At the r2SCAN+D3(BJ) level, Pd4S5Se3 (P3m1, trigonal) shows a V/N of 18.2 Å3/atom.